Computed values

β-Si3N4(0001) with NH2 and NH coverages of 6.0 and 6.0 nm⁻², band of the Si-N stretch of NH2 bonded to Si (2 modes per cell) at the reacting site before the step N-HfCl(NH2)2* + NH3 → N-Hf(NH2)3* + HCl (earlier: HfCl4 binds at N-H and loses Cl as HCl, then NH3 replaces the grafted group's Cl with NH2, releasing HCl (twice)), computational cell 1.5 nm² in area by r2SCAN+rVV10 (remark: such values missed their lab check in r2SCAN+rVV10; less sure, as it couples to atoms that were held) => intensity-weighted mean harmonic frequency 846 cm^-1, harmonic band position after H → D exchange 809 cm^-1
zinc-blende ZnS (F-43m), Co on Zn's site by HSE06 (remark: this method missed its lab check on levels) => ZPL energy for hole capture by the -1 charge state 3.03 eV, lattice reorganization energy λ (h⁺ capture, initial q = -1) 0.29 eV, mean phonon energy Eph for capture of a hole by the -1 charge state 27 meV, lower bound to the Huang-Rhys S factor for hole capture at a centre in charge state -1 10.9, classical NMP hole-capture barrier (initial charge state -1) 6.44 eV, photoluminescence peak energy for radiative recombination of a valence-band hole with the defect in charge state -1 2.74 eV
aluminum (Al) (Fm-3m), random substitution of aluminum by tin, 5.8 defects per 100 lattice sites by r2SCAN on PBEsol geometries => N(EF) 0.39 states/(eV atom)
the first transition state in the aqueous cleavage of the Si-O bond of Si(OSiH3)(OH)F-OSiH3 (a cluster model of SiO2) by HO2⁻ (keeping its O-O bond), 3 further explicit waters, etchant at 1 mol/L, associative path; at this point: Si-O forms by B3LYP-D4/C-PCM => length of the Si–O bond to the leaving group 1.632 Å, imaginary frequency (absolute value) 106 cm^-1, r(Si–O, forming) 2.434 Å, angle between the forming bond and the leaving-group bond 81 degrees
hydroxyl-covered hexagonal La2O3(0001) bearing 10.0 OH groups per square nanometer, Ti atom (in C4H12N2Ti; bonded to 2 N, and to 2 O of the surface) of the adsorbed product of the step O-H* + O-Ti(NMe2)3* → (O)2Ti(NMe2)2* + HNMe2 (earlier: Ti(NMe2)4 binds at O-H and loses NMe2 as HNMe2), surface coverage 0.83 nm⁻² by PBEsol ΔSCF on r2SCAN+rVV10 geometries (remark: its lab check passed, but had no case like this; one of several forms of this termination; the surface is metastable, as it has a lower form; its calibration, in a metal, may not carry over; the product may have lower forms; a little less sure, as it converged slowly; less sure for a transition metal in a compound) => Ti 2p3/2 core-level binding energy (CLBE, from the surface's pre-adsorption vacuum level, aligned to one measured peak) 459.30 eV
amorphous Ta2O5 with a surface OH density of 4.7 nm⁻², Cl atom (in Cl4Ta; bonded to Ta; accepting an H bond from O; one of 4 alike) of the adsorbed product of the step O-H* + TaCl5 → O-TaCl4* + HCl, surface coverage 0.79 nm⁻² by PBEsol ΔSCF on r2SCAN+rVV10 geometries (remark: not checked against measurements; one small patch, and a learned potential made the glass; the surface is metastable, as it has a lower form; the product may have lower forms) => ΔBE Cl 2p3/2 vs. gaseous TaCl5 reference averaged over 5 Cl atoms bonded to Ta -2.30 eV
4H-silicon carbide, complex formed by antisite carbon on the silicon sublattice and antisite silicon on the carbon sublattice, 4H polytype, charge +1, spin 1/2, on the hexagonal site of C and the quasi-cubic site of Si, about Cs symmetry, nucleus: C with 1 C at 1.65 Å and 3 Si at 1.90 to 1.96 Å, 2.71 Å from the atom with the most spin, mean of 2 alike by HSE06 => smallest-magnitude principal value of the ¹³C hyperfine tensor 2.36 MHz, intermediate-magnitude principal value of the ¹³C hyperfine tensor 2.76 MHz, principal ¹³C hyperfine coupling constant of largest magnitude 6.65 MHz, part of the ¹³C hyperfine constant a_iso due to core-electron spin polarization -1.31 MHz
decomposition CH3CH* → CH3* + CH* on Si/Ti-terminated C54-structured TiSi2(131) (axes a < b < c) by rev-vdW-DF2 => TS bond distance of the cleaving C–C bond 2.16 Å, TS imaginary mode frequency with a frozen slab (absolute value) 369 cm^-1, net adsorbate charge at the transition state from Bader analysis -1.51 e, ΔZPE‡ (forward) -0.09 eV
amorphous phase of In-Ga-Zn-O with 2:3:1 cation stoichiometry, Zn atom (bonded to 4 O at 1.93 to 2.02 Å), pristine structure from quench run 5 by HSE06 on r2SCAN geometries (remark: such values missed their lab check; a learned potential made the glass) => ⁶⁷Zn quadrupole coupling constant (C_Q) -11.3 MHz
HfZrO4 (Pc), Ga on Hf's site next to interstitial H, an ordered alloy, in its lowest form at each charge by HSE06 (remark: not checked against measurements) => P_min (q = 0), lowest principal value of the elastic dipole tensor Pij (P > 0 for expansion) -5.2 eV, intermediate principal elastic dipole component, charge 0 (sign convention: positive = expansive) -0.1 eV, largest principal value of the elastic dipole tensor in charge state 0 (positive for lattice expansion) 9.0 eV
a 6-atom Ru cluster on α-cristobalite SiO2(101) with 4.9 NH2 per nm², lowest form found, unreacted with the surface by HSE06+D3(BJ)//r2SCAN+rVV10 (remark: the same calculation in r2SCAN+rVV10 missed its lab check; may include a change of the surface itself; rests on an intact structure that is metastable against reacting with the surface; the surface is metastable, as it has a lower form) => splitting energy into 4-atom + 2-atom adsorbed clusters 3.52 eV
monoclinic HfO2 (P21/c), vacancy of Hf next to interstitial H, net spin 1 μB at charge -2 and 0 μB at charge -3 by HSE06 (remark: one charge is never the lowest (negative U)) => (-2/-3) triple acceptor level above the valence band 1.57 eV, (-2/-3) triple acceptor level below the conduction band 4.15 eV